Calculated properties

formula, system, theory, remark, quadrupole coupling C_Q of ¹⁷O [MHz], field-gradient asymmetry η
amorphous InGaZnO_x (In/Ga/Zn molar ratio 3/2/1), "O atom (bonded to 2 In and 1 Ga; 2.89 Å from the defect) at an O vacancy holding one H (charge -1; as H on metal; the missing O was bonded to 1 In and 2 Ga; nearest metals Ga at 1.8 Å, In at 2.4 Å, Ga at 2.8 Å, In at 3.4 Å and Ga at 3.5 Å)", r²SCAN, "such values missed their lab check; a learned potential made the glass; it may ionize in a larger cell; metals trap two of the electrons, and in HSE06 such forms are almost never as stable as charge +1", 5.78, 0.17
amorphous In-Zn oxide (In:Zn = 5:1), "O atom (neighbours Zn at 2.00 Å (which has 5 O), In at 2.09 Å (6 O), In at 2.12 Å (6 O); 2.66 Å from the defect) at an O vacancy (charge +2; the missing O was bonded to 4 In; nearest metals In at 2.0 Å, In at 2.5 Å, In at 2.9 Å, In at 3.0 Å and Zn at 3.2 Å)", r²SCAN, such values missed their lab check; a learned potential made the glass; includes a lasting rearrangement of the glass, -2.24, 0.79